First-principles data

* BaSrTiO4 in I4mm: DFT-r2SCAN mean phonon frequency (Ba) 119 cm-1, mean phonon frequency (Sr) 125 cm-1, mean phonon frequency (Ti) 298 cm-1, mean phonon frequency (O) 362 cm-1